Within M11-L, La6Al2NO (Fm-3m) (-3% biaxial strain in the (110) plane, other dimensions held) (remark: doubtful) is found to have a near-Fermi-level density of states (DOS, window half-width ≈ 0.2 eV) of 0.450 states/eV per atom.

ZrMnPd6 (P4/mmm) was studied in DFT-LDA, where its orbital magnetic moment μL of the most magnetic species equals 0.016 μB, its Poisson's ratio (Hill) equals 0.324, its polycrystalline P-wave velocity equals 5.319 km/s, its vt (polycrystal) equals 2.715 km/s and its elastic-constant Debye temperature TD equals 370.9 K.

MoFe3B4 (P-1) was studied in r2SCAN meta-GGA, where its E_form equals -0.26 eV/atom.

Mo2Ru3Ni3 (P-6m2) was studied in r2SCAN meta-GGA, where its lattice parameter a equals 5.355 Å, its unit-cell edge length c equals 4.171 Å, its calculated density equals 10.76 g/cc and its mean nearest-neighbor separation equals 2.589 Å.